With r2SCAN with HSE06 band edges, we obtain for interstitial Al in cubic Y2O3 in Ia-3 (in the growth that favours it most, with chemical potentials relative to the elements of -0.19 eV for Al) (remark: a lower state may be missing; an unsure finite-size correction; not checked against measurements) a defect formation energy at the valence band maximum (q = +3) of -8.92 eV and a formation energy ΔEf with the Fermi level at the center of the bandgap of -0.44 eV. With r2SCAN with HSE06 band edges, we obtain for Ir on Hf's site in monoclinic HfO2 in P21/c (in the growth that favours it most, with chemical potentials relative to the elements of -0.66 eV for Ir and -9.21 eV for Hf) (remark: not checked against measurements) a defect formation energy at the valence band maximum (q = -3) of 13.07 eV and a formation energy ΔEf with the Fermi level at the center of the bandgap of 1.74 eV. With r2SCAN with HSE06 band edges, we obtain for Fe substituting for Si in 4H-silicon carbide (substitutional 2b site bonded to 4 C, mean bond length at the site 1.89 Å, chemical-potential limit that minimises the formation energy, μ_Fe − μ_Fe(elemental) = -0.1 eV, μ_Si − μ_Si(elemental) = -0.59 eV) (remark: not checked against measurements) a defect formation energy at the valence band maximum (q = +2) of 2.01 eV, a defect formation energy at the valence band maximum (q = +1) of 2.36 eV, a defect formation energy at the valence band maximum (q = 0) of 3.27 eV, a defect formation energy at the valence band maximum (q = -1) of 4.69 eV, a defect formation energy at the valence band maximum (q = -2) of 7.81 eV and a formation energy ΔEf with the Fermi level at the center of the bandgap of 3.12 eV. With r2SCAN with HSE06 band edges, we obtain for Si substituting for N in ordered Sc0.125Al0.875N in Cm (ordered alloy, substitution at a 2a site surrounded by 4 aluminum atoms on average 1.94 Å away, grown to best favour this substitution, with silicon and nitrogen chemical potentials of 0 and -2.61 eV referenced to the pure elements) (remark: an unsure finite-size correction; the host itself is unstable; the chemical potentials are unsure; not checked against measurements) a defect formation energy at the valence band maximum (q = +5) of -4.45 eV. Calculations on Be on Si's site in alpha-quartz SiO2 in P3221 (in the growth that favours it most, with chemical potentials relative to the elements of -4.91 eV for Be and -6.86 eV for Si) with r2SCAN with HSE06 band edges + a polaron self-interaction correction (remark: not checked against measurements) yield a defect formation energy at the valence band maximum (q = -1) of 6.25 eV and a formation energy ΔEf with the Fermi level at the center of the bandgap of 2.35 eV. With r2SCAN with HSE06 band edges + a polaron self-interaction correction, we obtain for Gd substituting for Si in silicon carbodiimide nitride in Aea2 (for atomic reservoirs at Δμ(Gd) = -4.99 eV and Δμ(Si) = -2.98 eV, zero being the pure element) (remark: the host itself is unstable; the chemical potentials are unsure; not converged with the cell's size; the guest's 4f shell is frozen; not checked against measurements) a defect formation energy at the valence band maximum (q = 0) of 3.69 eV. With r2SCAN+rVV10 with HSE06 band edges, we obtain for As substituting for Ge in rhombohedral germanium monotelluride (best-case growth conditions for incorporation, μ_As = -0.05 eV and μ_Ge = -0.08 eV with the elemental standard states as zero) (remark: not checked against measurements) a defect formation energy at the valence band maximum (q = +1) of 0.23 eV, a defect formation energy at the valence band maximum (q = 0) of 0.84 eV and a formation energy ΔEf with the Fermi level at the center of the bandgap of 0.59 eV. With r2SCAN with HSE06 band edges, we obtain for La on Sr's site in cubic SrTiO3 in Pm-3m (in the growth that favours it most, with chemical potentials relative to the elements of -3.52 eV for La and -2.71 eV for Sr) (remark: not checked against measurements) a defect formation energy at the valence band maximum (q = +1) of -3.39 eV and a formation energy ΔEf with the Fermi level at the center of the bandgap of -1.72 eV.